DFT results

* Al-site Co in the Σ5 (310)/[001] symmetric tilt GB of RuAl with the CsCl structure, segregant areal density 3.55 nm^-2: PBEsol + Landauer transport (remark: the same calculation in r2SCAN missed its lab check on pure metals' clean boundaries; what a magnetic solute adds depends strongly on the functional; may not be converged) specific resistance added to the clean boundary's 0.12 fΩ m², specific resistance 2.37 fΩ m², mean electron reflection probability 75.7 %, Landauer conductance per area 0.3196 ×10¹⁵ S/m²
* bilayer of α-In2Se3-type In2S3 (fourfold side down) in AbBcA AbBcA stacking, stacking sequence read from the bottom up, capital letters denote anions: rev-vdW-DF2 (remark: not checked against measurements; rough, as the gap is nearly or fully closed; a layer's own planes slip at some shifts, so it may keep its form only by symmetry; sensitive to the choice of valence shells) energy relative to AbBcA BcCaB stacking 95.06 meV per unit cell, interlayer spacing between the facing atomic planes 3.686 Å
* SiO2(101) (α-cristobalite, 4.9 single silanols/nm²), band of the skeletal bend at C bonded to Mo and O (mixed with the skeletal bend at Mo bonded to five C and O; the 2nd highest in wavenumber of 4 such; 3 modes per cell) at the reacting site after the step Mo(CO)6 → Mo(CO)5* + CO, cell area 1.6 nm²: r2SCAN+rVV10 (remark: not checked against measurements; the product may have lower forms) infrared intensity (per cell, field normal to the surface) 0.1 km/mol
* clean (110) surface of molybdenum, MoO2Cl2 adsorbed on a full inhibitor layer of methanethiol (bound by MeSH → CH3S* + ½ H2; 7.8 per nm²), less one molecule per cell,, 1.54 nm² supercell: rev-vdW-DF2//r2SCAN+rVV10 (remark: not checked against measurements; the inhibitors move aside, over an unknown barrier) molecular adsorption energy (negative if bound) -2.13 eV
* orthorhombic titanium disilicide (TiSi2) in Fddd, 0.2 at.% Si-rich, lattice parameters ordered a < b < c: PBEsol + transition-state theory with r2SCAN vibrations (remark: the same calculation in r2SCAN missed its lab check on diffusion in compounds; leaves out a mechanism that could be faster; a lower path may exist) Arrhenius activation energy at 300 °C of the net-transport (not tracer) diffusivity of Ti (along b) 4.48 eV, log10 of the net-transport (not tracer) diffusivity of Ti in cm²/s at 100 °C (along b) -62.6, log10 of the net-transport (not tracer) diffusivity of Ti in cm²/s at 300 °C (along b) -41.4, log10 of the net-transport (not tracer) diffusivity of Ti in cm²/s at 400 °C (along b) -35.6
* amorphous In-Ga-Zn oxide (In:Ga:Zn = 2:2:1), O atom (of a hydroxyl; neighbours Zn at 2.02 Å (which has 4 O), Ga at 2.03 Å (5 O), In at 2.30 Å (6 O); H at 0.971 Å; 0.97 Å from the defect) at interstitial H (charge +1; as a hydroxyl; nearest metals Ga at 2.4 Å, In at 2.5 Å, Ga at 2.5 Å, Zn at 2.6 Å and Ga at 2.9 Å): r2SCAN meta-GGA (remark: such values missed their lab check; a learned potential made the glass) quadrupole coupling C_Q of ¹⁷O -5.68 MHz, field-gradient asymmetry η 0.48
* N2O on an a-Al2O3 surface with an OH density of 7.2 nm⁻², molecular adsorbate, areal density 0.90 nm⁻²: r2SCAN+rVV10 (remark: one small patch, and a learned potential made the glass; the surface is metastable, as it has a lower form) deformation energy of the surface 0.02 eV, deformation energy of the adsorbate 0.00 eV, interaction energy of the deformed adsorbate and surface -0.51 eV, nonlocal dispersion term of the adsorption energy -0.20 eV, zero-point energy change on adsorption 0.03 eV, highest harmonic wavenumber of the adsorbate 2362 cm-1
* cubic columbium (Nb) in Im-3m, freestanding [110]-oriented nanowire, 0.83 nm in diameter,, 14-atom repeat unit: PBEsol on rescaled r2SCAN geometries (remark: not checked against measurements) excess energy over the bulk crystal (0 K) 1.397 eV/atom, excess energy per nominal surface area (0 K) 2.60 J/m²
* bare Ru(0001), reaction MoO2Cl2 → MoO2Cl* + Cl* at a full inhibitor layer of butanal (bound by butanal → C4H7O* + ½ H2; 3.8 per nm²), less one molecule per cell,, 1.57 nm² cell: optB88-vdW//r2SCAN+rVV10 (remark: not checked against measurements; the inhibitors move aside, over an unknown barrier) reaction energy (from the separated reactants to the adsorbed products) -2.71 eV
* dissociative attachment of a free electron to MoFCl5 (gas phase, products MoCl5⁻ and F): B2GP-PLYP-D3(BJ)//ωB97X-D3(BJ) (remark: not checked against measurements) thermochemical threshold energy at 0 K -0.99 eV
* the aqueous cleavage of the Si-Si bond of Si(SiH3)F2-SiH3 (a cluster model of silicon) by water (helped by H3PO4), 3 further explicit waters, etchant at 1 mol/L, associative path: ωB97M-V/SMD//B3LYP-D4 (remark: this method missed its lab check) Gibbs energy barrier at 25 °C (largest rise from the reactants or any minimum reached first) 85.2 kJ/mol, log10 of the Eyring rate per bond in s⁻¹ (25 °C, 1 mol/L of etchant) -2.1, log10 of the second-order Eyring rate constant per bond in L mol⁻¹ s⁻¹ (25 °C, dilute limit) -2.1
* product-side complex on the gas-phase pathway from CH3CH2SH + SiF(OSiH3)3 to HF + Si(OSiH3)3(SCH2CH3), singlet; second reactant: a molecular model of a fluoride; surface modeled: silica: PBE0-D3(BJ)//ωB97X-D3(BJ) (remark: not checked against measurements) enthalpy at 298 K relative to the separated reactants 50.3 kJ/mol
* CHC* dissociation into CH* and C* on the Si-terminated CoSi2(111) surface: r2SCAN+rVV10//rev-vdW-DF2 (remark: the same calculation in rev-vdW-DF2 missed its lab check) activation barrier from the adsorbed reactant 1.98 eV
* cubic diamond (carbon), F on a lattice site (F(C)), charge state -1, S = 1, approximately C_3v symmetry: r2SCAN on HSE06 geometries (remark: such values missed their lab check; not corrected for spin contamination) zero-field splitting D (spin-spin part only) 3375 MHz, size of the zero-field splitting E (spin-spin part only) 0.00 MHz
* Rh(hfac)(CO)2/O2/NH3 thermal ALD process for Rh on Rh(111), doses: 10 Pa for 2 s then 100 Pa for 10 s then 100 Pa for 10 s, with 5 s purges, hfac: hexafluoroacetylacetonate: a mean-field microkinetic model on optB88-vdW//rev-vdW-DF2 (worse than guessing on published processes) (remark: this model missed its lab check; the model has no sink for the precursor's carbon, so any that stays limits growth; no growth of Rh, with solid RhO2 favoured; that may be false, as this functional puts deposition too far uphill) net Rh growth per cycle (200 °C) 0.00 atoms/nm², net Rh growth per cycle (300 °C) 0.00 atoms/nm²
* tetragonal SrNi2As2 in I4/mmm, DFT-r2SCAN optimised crystal structure: LAK + Boltzmann transport with a constant mean free path (remark: the same calculation in r2SCAN missed its lab check; so anisotropic that a polycrystal's value can lie far from the mean) ordinary weak-field Hall coefficient at 295 K (negative if electron-like) (field along a) 0.208 ×10⁻¹⁰ m³/C, ordinary weak-field Hall coefficient at 295 K (negative if electron-like) (field along c) -0.210 ×10⁻¹⁰ m³/C, ordinary weak-field Hall coefficient at 295 K (negative if electron-like) (averaged over directions) 0.069 ×10⁻¹⁰ m³/C
* non-crystalline Ta2O5 with 4.7 surface OH groups per square nanometer, reaction O-H* + MoO2Cl2 → O-MoOCl2(OH)* at a full inhibitor layer of bis(dimethylamino)dimethylsilane (bound by SiMe2(NMe2)2 + H* → SiC4H12N* + C2H7N; 3.1 per nm²), less one molecule per cell,, 1.27 nm² supercell: r2SCAN+rVV10 (remark: one patch of a glass that a learned potential made; other bonds change too; the slab has a lower form) Bader charge of the reacting H atom at the transition state 0.63 e, Bader charge of the reacting Mo atom at the transition state 2.51 e
* hexagonal HfOsSi in P-62m, DFT-r2SCAN optimised crystal structure: HSE06 + Boltzmann transport with a constant relaxation time (remark: the same calculation in r2SCAN missed its lab check on Hall coefficients for a constant mean free path; a component's sign depends on the scattering that is assumed; so anisotropic that a polycrystal's value can lie far from the mean) ordinary weak-field Hall coefficient at 295 K (negative if electron-like) (field along a) 0.224 ×10⁻¹⁰ m³/C, ordinary weak-field Hall coefficient at 295 K (negative if electron-like) (field along c) -18.3 ×10⁻¹⁰ m³/C, ordinary weak-field Hall coefficient at 295 K (negative if electron-like) (averaged over directions) -5.95 ×10⁻¹⁰ m³/C
* cubic iridium (Ir) in Fm-3m, (701)-oriented surface, vicinal to (100), no surface reconstruction: RPBE on rescaled PBEsol geometries (remark: not checked against measurements) surface energy 2.73 J/m²
* amorphous InGaZnO4 of low density (5.53 g/cm³), O atom (bonded to 1 In and 2 Ga; 3.45 Å from the defect) at an O vacancy holding one H (charge +1; as H on metal; the missing O was bonded to 2 In, 1 Ga and 1 Zn; nearest metals Ga at 1.8 Å, In at 2.2 Å, In at 2.6 Å, Zn at 3.6 Å and Zn at 3.7 Å): r2SCAN meta-GGA (remark: not checked against measurements; a learned potential made the glass; includes a lasting rearrangement of the glass; without the cell's charged background, about 0.2 eV higher per unit of positive charge; with the core hole its sign may differ) initial-state O 1s binding-energy shift (relative to its element's mean in the defect-free film) 0.10 eV, initial-state O 1s binding-energy shift (relative to the same atom without the defect) -0.27 eV
* isolated neutral Li–Br atom pair, lowest state identified, atoms colliding head-on, vs. initial relative kinetic energy: scalar-relativistic ωB97M-V (remark: not checked against measurements) distance of closest approach (at 1 eV) 1.458 Å, distance of closest approach (at 3 eV) 1.385 Å, distance of closest approach (at 10 eV) 1.218 Å, distance of closest approach (at 30 eV) 0.971 Å, distance of closest approach (at 100 eV) 0.681 Å, distance of closest approach (at 300 eV) 0.477 Å
* Ta(NH2)Cl3 adsorbed on the N-terminated (10-11) surface of ε-TaN: rev-vdW-DF2 (remark: some starts fell apart, so it may be short-lived) net Bader charge on the adsorbate -0.46 e, work function change on adsorption (one adsorbate per 1.12 nm²) 0.30 eV, highest harmonic wavenumber of the adsorbate 3460 cm-1
* one H2O molecule on free-standing monolayer h-BN with a divacancy: rev-vdW-DF2 on r2SCAN+rVV10 geometries (remark: r2SCAN+rVV10 missed its lab check on the few such cases measured; bonds of the sheet break open; one such state, which may not be the lowest) energy relative to the free gas (dissociated and chemisorbed) -8.77 eV
* O vacancy in amorphous In–Ga–O with a cation ratio In:Ga of 3:1, S2 (180-atom structural model): DD-PBE0 + transition-state theory with r2SCAN prefactors (remark: a learned potential made the glass; not checked against measurements) log10 of the defect's diffusivity in cm²/s (charge +2, at 100 °C) -24.1, log10 of the defect's diffusivity in cm²/s (charge +2, at 200 °C) -19.1, log10 of the defect's diffusivity in cm²/s (charge +2, at 300 °C) -15.9, log10 of the defect's diffusivity in cm²/s (charge +2, at 400 °C) -13.6
* H_i near the a-Al2O3/a-SiO2 interface, site in a-Al2O3 at 2.5 Å from interface no. 2, bound to 1 O in the +1 state and to 2 Al in the -1 state: HSE06 hybrid DFT (remark: one site in one model) net spin moment (charge state -1) 0.00 μB, length of the H atom's shortest bond, to Al (charge state -1) 1.675 Å, intrinsic atomic orbital (IAO) charge of the H atom (charge state -1) -0.30 e
* gas-phase ion-pair formation e⁻ + CuMe → Cu⁺ + CH3⁻ + e⁻: r2SCAN-D4//ωB97X-D3(BJ) (remark: not checked against measurements) thermochemical threshold energy at 0 K 10.83 eV
* substitutional chlorine impurity (Cl_O) in amorphous In-Ga-Zn-O of composition In:Ga:Zn = 1:3:2, fourfold O site in the pristine host, with Ga at 1.82 Å and Zn at 1.99, 2.00 and 2.02 Å: HSE06 (relaxed in HSE06) (remark: a learned potential made the glass; not checked against measurements; one site in one model) reaction energy of filling the O vacancy (negative if favourable) (from ½Cl2, charge 0 when empty and +1 when filled, Fermi level at the conduction band minimum) -1.05 eV, reaction energy of filling the O vacancy (negative if favourable) (from ½Cl2, charge +2 when empty and +1 when filled, Fermi level at the conduction band minimum) -1.49 eV
* isolated neutral K–Pd atom pair, lowest state identified, atoms colliding head-on, vs. initial relative kinetic energy: scalar-relativistic CCSD(T) (remark: not checked against measurements) distance of closest approach (at 1000 eV) 0.580 Å, distance of closest approach (at 3000 eV) 0.3955 Å
* gas-phase ion-pair process e⁻ + IrO(OH) → IrO⁺ + OH⁻ + e⁻: PBE0-D3(BJ)//ωB97X-D3(BJ) (remark: not checked against measurements) thermochemical threshold energy at 0 K 12.02 eV
* zinc-blende InP in F-43m, interstitial Li, with the pure elements as reservoirs: r2SCAN+rVV10 with HSE06 band edges (remark: a lower state may be missing; not checked against measurements) formation energy with Fermi level in mid gap -0.93 eV, most stable charge with Fermi level in mid gap 1 e
* the gas-phase ion-pair formation e⁻ + BeCl → Be⁺ + Cl⁻ + e⁻: CCSD(T)//ωB97X-D3(BJ) (remark: not checked against measurements) thermochemical threshold energy at 0 K 9.61 eV
* (Ca, Ta):ZrO2, antipolar orthorhombic Pbca, Ca/(all cations) = 3.12%, Ta/(all cations) = 6.25%, unstressed, disorder represented by a single Zr29Ta2CaO64 quasirandom cell: r2SCAN meta-GGA (remark: not checked against measurements) shortest edge of the pseudocubic cell 5.042 Å, middle edge of the pseudocubic cell 5.098 Å, longest edge of the pseudocubic cell 5.266 Å